Task: estimate the DFT-r2SCAN result for an O atom (bonded to 1 In and 2 Ga; 2.91 Å from the defect) at interstitial H (charge -1; as H on metal; nearest metals In at 1.8 Å, In at 2.0 Å, Ga at 3.0 Å, Ga at 3.0 Å and In at 3.1 Å) in InGaZnO4 with an amorphous structure (remark: such values missed their lab check; a learned potential made the glass; usually not the lowest form at this charge; includes a lasting rearrangement of the glass).
Answer: ¹⁷O QCC (C_Q) 4.53 MHz and quadrupole asymmetry parameter η 0.81

Q: What does LAK on r2SCAN geometries give for an O atom (bonded to 2 In, 1 Ga and 1 Zn at 1.97 to 2.20 Å) in amorphous 4:2:3 indium-gallium-zinc oxide (no defects, quench #6) (remark: such values missed their lab check; a learned potential made the glass)?
A: The ¹⁷O QCC (C_Q) is -2.25 MHz.

Task: estimate the LAK on r2SCAN geometries result for an O atom (bonded to 4 In at 2.10 to 2.26 Å) (the lower in coupling of 2 such) in amorphous In-Ga-Zn oxide (In:Ga:Zn = 10:1:1) (defect-free, quenched sample 3) (remark: such values missed their lab check; a learned potential made the glass).
Answer: ¹⁷O QCC (C_Q) -1.61 MHz

Q: What does DFT-r2SCAN give for an O atom (bonded to 3 In and 1 Zn; 3.30 Å from the defect) at interstitial H (charge -1; as H on metal; nearest metals In at 1.8 Å, In at 2.1 Å, In at 2.7 Å, Zn at 3.1 Å and Zn at 3.4 Å) in amorphous In-Zn-O with In:Zn = 2:1 (remark: such values missed their lab check; a learned potential made the glass; usually not the lowest form at this charge)?
A: The ¹⁷O QCC (C_Q) is -1.38 MHz and the quadrupole asymmetry parameter η is 0.61.

Task: estimate the LAK on r2SCAN geometries result for an O atom (bonded to 2 In and 2 Zn; 2.91 Å from the defect) at an O vacancy (charge +2; the missing O was bonded to 3 In; nearest metals In at 2.5 Å, In at 2.5 Å, In at 2.5 Å, In at 3.3 Å and Zn at 3.4 Å) in amorphous 2:1:2 indium-gallium-zinc oxide (remark: such values missed their lab check; a learned potential made the glass; includes a lasting rearrangement of the glass).
Answer: ¹⁷O QCC (C_Q) -1.58 MHz

Task: estimate the LAK on r2SCAN geometries result for an O atom (bonded to 3 In; 3.28 Å from the defect) at an O vacancy holding two H (charge +2; as one H on metal and a hydroxyl; the missing O was bonded to 3 In and 1 Zn; nearest metals Zn at 1.9 Å, In at 2.0 Å, In at 2.3 Å, In at 2.9 Å and Zn at 3.7 Å) in amorphous 1:1:2 indium-gallium-zinc oxide (remark: such values missed their lab check; a learned potential made the glass).
Answer: ¹⁷O QCC (C_Q) 2.86 MHz

Task: estimate the HSE06 on r2SCAN geometries result for an O atom (bonded to 3 In and 1 Ga; 3.86 Å from the defect) at an O vacancy (charge 0; the missing O was bonded to 2 In and 1 Ga; nearest metals In at 1.5 Å, In at 1.8 Å, Ga at 1.9 Å, Ga at 3.5 Å and In at 3.6 Å) in amorphous In-Ga oxide (In:Ga = 2:1) (remark: such values missed their lab check; a learned potential made the glass).
Answer: ¹⁷O QCC (C_Q) 3.09 MHz

Q: What does DFT-r2SCAN give for an O atom (bonded to 3 In; to 3 In and 1 Ga without the defect; 3.84 Å from the defect) at an O vacancy (charge +2; the missing O was bonded to 3 In; nearest metals In at 1.9 Å, In at 2.3 Å, In at 2.4 Å, In at 3.1 Å and Ga at 3.2 Å) in amorphous In-Ga-O with In:Ga = 1:1 (remark: such values missed their lab check; a learned potential made the glass)?
A: The ¹⁷O QCC (C_Q) is 4.39 MHz and the quadrupole asymmetry parameter η is 0.24.